DFT results

| Formula | Space group | System | Theory | Remark | Energy of formation [eV] |
|---|---|---|---|---|---|
| Al4PdPt3Sr2 | P-4m2 | neutral platinum on the aluminum site (Pt_{Al}) (site 1 of 3), relative to the pure elements, supercell of 30 atoms | HSE06 hybrid DFT | doubtful: it includes the strain energy of another functional's geometry | 0.73 |
| AsAu3Ba2Sn4 | P-4m2 | neutral native gold interstitial (Au_{i}), relative to the pure elements, supercell of 30 atoms | DFT (PBEsol) | - | 0.52 |
| Co3Sn7 | Im-3m | neutral Sn vacancy (7-fold site), 40-atom cell, Co-rich | r2SCAN meta-GGA | doubtful | -0.07 |
| CoSiTa | Pnma | neutral cobalt on the tantalum site (Co_{Ta}), relative to the pure elements, supercell of 24 atoms | TM | doubtful: it includes the strain energy of another functional's geometry | 2.18 |
| TaNbWMo | Cmm2 | neutral Nb vacancy, 36-atom cell, from the pure elements | r2SCAN meta-GGA | - | 3.78 |
| In2N6Sc3Y | P-3m1 | neutral scandium on the indium site (Sc_{In}), relative to the pure elements, supercell of 36 atoms | r²SCAN+D3(BJ)-ATM | - | -4.41 |
| NbO8Ti2W | Cmm2 | neutral titanium vacancy (V_{Ti}) (site 2 of 2), relative to the pure elements, supercell of 24 atoms | DFT (PBEsol) | - | 3.52 |
| Al3Co | P-1 | neutral aluminum vacancy (V_{Al}) (site 5 of 7), 32-atom supercell, Co-rich conditions | r²SCAN+rVV10 | - | 1.23 |